Calculated properties

1. zinc-blende indium nitride: PBE+D3(BJ) transverse acoustic velocity v_T in polycrystalline form 2.751 km/s, Debye temperature from elastic wave velocities 365.8 K [expt.: InN (wurtzite, P63mc): Debye temperature 660 K (calorimetric, calorimetry)]